Calculated properties

At the r2SCAN meta-GGA level, Zr$_{6}$CoGe$_{2}$ (space group #189) shows a mean Bader charge (Zr) of 0.99 e, a mean Bader charge (Co) of -2.15 e and a mean Bader charge (Ge) of -1.90 e.
At the r2SCAN meta-GGA level, Sr4MgZn3 (space group Pmm2) shows a mean Bader charge (Sr) of 1.21 e, a mean Bader charge (Mg) of -0.32 e and a mean Bader charge (Zn) of -1.51 e.
According to r2SCAN meta-GGA, Ba$_{2}$SrPd$_{2}$ (space group #127) has a mean Bader charge (Ba) of 1.05 e, a mean Bader charge (Sr) of 0.77 e and a mean Bader charge (Pd) of -1.43 e.
According to r2SCAN meta-GGA, Rb2ZnH4 (space group Pnma) has a mean Bader charge (Rb) of 0.81 e, a mean Bader charge (Zn) of 0.59 e and a mean Bader charge (H) of -0.55 e.
At the r2SCAN meta-GGA level, Y$_{3}$BiO$_{3}$ (space group #12) shows a mean Bader charge (Y) of 2.06 e, a mean Bader charge (Bi) of -1.73 e and a mean Bader charge (O) of -1.49 e.
At the r2SCAN+rVV10 level, K$_{2}$U$_{2}$TiTe$_{6}$ (space group #12) shows a mean Bader charge (K) of 0.80 e, a mean Bader charge (U) of 1.72 e, a mean Bader charge (Ti) of 1.47 e and a mean Bader charge (Te) of -1.09 e.
According to r2SCAN meta-GGA, Ba$_{2}$Pt$_{6}$SnB (space group #166) has a mean Bader charge (Ba) of 1.32 e, a mean Bader charge (Pt) of -0.59 e, a mean Bader charge (Sn) of 0.64 e and a mean Bader charge (B) of 0.26 e.
According to r2SCAN+rVV10, C15H12N2O4 (space group P-1) has a mean Bader charge (C) of 0.20 e, a mean Bader charge (H) of 0.11 e, a mean Bader charge (O) of -0.85 e and a mean Bader charge (N) of -0.45 e.
According to r2SCAN meta-GGA, Mg3PdAu (space group Cmcm) has a mean Bader charge (Mg) of 1.52 e, a mean Bader charge (Pd) of -2.14 e and a mean Bader charge (Au) of -2.43 e.
According to r2SCAN meta-GGA, ScMgZn$_{10}$ (space group #47) has a mean Bader charge (Sc) of 1.52 e, a mean Bader charge (Mg) of 1.56 e and a mean Bader charge (Zn) of -0.31 e.
According to r2SCAN meta-GGA, Cu$_{2}$ZnO$_{4}$ (space group #227) has a mean Bader charge (Cu) of 1.46 e, a mean Bader charge (Zn) of 1.36 e and a mean Bader charge (O) of -1.07 e.
At the r2SCAN+rVV10 level, Cs5Ti2S6 (space group C2/c) shows a mean Bader charge (Cs) of 0.81 e, a mean Bader charge (Ti) of 1.71 e and a mean Bader charge (S) of -1.24 e.
At the r2SCAN meta-GGA level, Sr$_{2}$Pd$_{3}$AlSi$_{4}$ (space group #115) shows a mean Bader charge (Sr) of 1.37 e, a mean Bader charge (Pd) of -1.05 e, a mean Bader charge (Al) of 1.67 e and a mean Bader charge (Si) of -0.31 e.
According to r2SCAN+rVV10, C16H12N2S (space group P-1) has a mean Bader charge (C) of 0.11 e, a mean Bader charge (H) of 0.06 e, a mean Bader charge (N) of -1.31 e and a mean Bader charge (S) of 0.20 e.
At the r2SCAN meta-GGA level, Cu$_{4}$AuZn$_{8}$ (space group #139) shows a mean Bader charge (Cu) of -0.22 e, a mean Bader charge (Au) of -0.45 e and a mean Bader charge (Zn) of 0.17 e.
At the r2SCAN+rVV10 level, InAtBr2 (space group C2/m) shows a mean Bader charge (In) of 1.35 e, a mean Bader charge (At) of -0.27 e and a mean Bader charge (Br) of -0.54 e.
According to r2SCAN meta-GGA, MnPt2Zn2 (space group Cmmm) has a mean Bader charge (Mn) of 0.93 e, a mean Bader charge (Pt) of -0.90 e and a mean Bader charge (Zn) of 0.43 e.
According to r2SCAN meta-GGA, HfCoNiPt (space group #47) has a mean Bader charge (Hf) of 1.73 e, a mean Bader charge (Co) of -0.18 e, a mean Bader charge (Ni) of -0.29 e and a mean Bader charge (Pt) of -1.25 e.
At the r2SCAN meta-GGA level, Pt$_{2}$Ge$_{3}$ (space group #62) shows a mean Bader charge (Pt) of -0.78 e and a mean Bader charge (Ge) of 0.52 e.
According to r2SCAN meta-GGA, Ba$_{2}$Au$_{6}$GeSb (space group #12) has a mean Bader charge (Ba) of 1.41 e, a mean Bader charge (Au) of -0.54 e, a mean Bader charge (Ge) of 0.31 e and a mean Bader charge (Sb) of 0.11 e.
According to r2SCAN+U+rVV10, cubic perovskite cesium manganese trichloride has a mean Bader charge (Cs) of 0.87 e, a mean Bader charge (Mn) of 1.47 e and a mean Bader charge (Cl) of -0.78 e.
At the r2SCAN+U+rVV10 level, MnUI$_{6}$ (space group #162) shows a mean Bader charge (Mn) of 1.18 e, a mean Bader charge (U) of 1.96 e and a mean Bader charge (I) of -0.52 e.
According to r2SCAN meta-GGA, NbRhIrZn (space group F-43m) has a mean Bader charge (Nb) of 1.52 e, a mean Bader charge (Rh) of -0.67 e, a mean Bader charge (Ir) of -1.25 e and a mean Bader charge (Zn) of 0.40 e.
At the r2SCAN meta-GGA level, Sc$_{4}$AsSe$_{4}$ (space group #87) shows a mean Bader charge (Sc) of 1.71 e, a mean Bader charge (As) of -1.48 e and a mean Bader charge (Se) of -1.34 e.
At the r2SCAN meta-GGA level, Y2TiIr2 (space group C2/c) shows a mean Bader charge (Y) of 1.64 e, a mean Bader charge (Ti) of 1.05 e and a mean Bader charge (Ir) of -2.17 e.
According to r2SCAN meta-GGA, Ba$_{2}$MgIrO$_{6}$ (space group #225) has a mean Bader charge (Ba) of 1.59 e, a mean Bader charge (Mg) of 1.77 e, a mean Bader charge (Ir) of 2.24 e and a mean Bader charge (O) of -1.20 e.
According to r2SCAN+U, BaLa3Mn4O12 (space group Pmm2) has a mean Bader charge (Ba) of 1.56 e, a mean Bader charge (La) of 2.17 e, a mean Bader charge (Mn) of 1.84 e and a mean Bader charge (O) of -1.29 e.
According to r2SCAN meta-GGA, ZrCuSn (space group #194) has a mean Bader charge (Zr) of 1.30 e, a mean Bader charge (Cu) of -0.53 e and a mean Bader charge (Sn) of -0.77 e.
According to r2SCAN+rVV10, CsBeVTe$_{3}$ (space group #11) has a mean Bader charge (Cs) of 0.77 e, a mean Bader charge (Be) of 1.55 e, a mean Bader charge (V) of 1.18 e and a mean Bader charge (Te) of -1.17 e.
According to r2SCAN meta-GGA, AgAu$_{2}$ (space group #62) has a mean Bader charge (Ag) of 0.26 e and a mean Bader charge (Au) of -0.13 e.
At the r2SCAN+rVV10 level, Ba$_{3}$Pd$_{4}$Bi$_{4}$ (space group #71) shows a mean Bader charge (Ba) of 1.30 e, a mean Bader charge (Pd) of -0.65 e and a mean Bader charge (Bi) of -0.33 e.
According to r2SCAN+U, Mg$_{2}$FePtO$_{6}$ (space group #146) has a mean Bader charge (Mg) of 1.76 e, a mean Bader charge (Fe) of 1.94 e, a mean Bader charge (Pt) of 1.74 e and a mean Bader charge (O) of -1.20 e.